Simulation summary

HgSrSiS₄ in Ama2, orthorhombic
functional: r2SCAN+rVV10
net spin moment: 0.00 μ_B/atom